A neutral Sb interstitial in InSb2Se3 [P-3m1] (48-atom cell) was studied in r2SCAN+D3(BJ), where its computed electronic gap between occupied and empty levels equals 0.000 eV.
N substituting for O in Ba2MnWO6 [I4/mmm] (1 in 18) was studied in GGA-PBEsol (remark: not the ground state; doubtful: the moment doesn't fit the electron count, so bands are partly filled on this k-mesh), where its computed electronic gap between occupied and empty levels equals 0.000 eV.
The O_N defect (site 2 of 3) in Al5GaN5P [R3, #146] (1 in 10) was studied in evGW0@r2SCAN, where its computed electronic gap between occupied and empty levels equals 1.641 eV.
A neutral Rb vacancy (4-fold site) in Rb4IrO4 [C2/m] (36-atom cell) was studied in HSE06 hybrid DFT, where its computed electronic gap between occupied and empty levels equals 0.027 eV, its total spin magnetic moment of the cell equals 11 μB and its largest atomic spin magnetic moment equals 1.435 μB.
Within HSE06 hybrid DFT, the neutral V_Si defect (site 1 of 4) in Sn5Ge3Si4 [P3m1, #156] (36-atom cell) is found to have a computed electronic gap between occupied and empty levels of 0.000 eV.
Within r2SCAN+rVV10, Pd substituting for Cu in stannite Cu2CdSnS4 [I-42m] (1 in 8) is found to have a computed electronic gap between occupied and empty levels of 0.000 eV.
Within GGA-PBEsol, the Zr_Pd defect in orthorhombic palladium diselenide (1 in 8) is found to have a computed electronic gap between occupied and empty levels of 0.000 eV.
A neutral N-on-C antisite in Cs2FeNiC6N6 [Fm-3m] (32-atom cell) was studied in HSE06 hybrid DFT, where its computed electronic gap between occupied and empty levels equals 2.855 eV, its total spin magnetic moment of the cell equals 3 μB and its largest atomic spin magnetic moment equals 1.727 μB.
Within DFT-LDA, AlIn2AsSb2 [P3m1, #156] is found to have a computed electronic gap between occupied and empty levels of 0.000 eV.
B20 cobalt monosilicide [P2_13, #198] was studied in r2SCAN meta-GGA, where its computed electronic gap between occupied and empty levels equals 0.000 eV.
Within B3LYP, the neutral V_Ge defect (site 1 of 2) in GeNO2 [Pm, #6] (32-atom cell) is found to have a computed electronic gap between occupied and empty levels of 2.679 eV, a total spin magnetic moment of the cell of 4 μB and a largest atomic spin magnetic moment of 0.888 μB.
P substituting for Sb (site 2 of 4) in Sb4Te3 [R-3m] (1 in 32) was studied in HISS, where its computed electronic gap between occupied and empty levels equals 0.079 eV.